Computed values

formula  functional  remark  shortest Au-Au distance [Å]
the Σ43 (335)[1-10] symmetric tilt grain boundary in fcc Au  r2SCAN  a lower structure may exist  2.78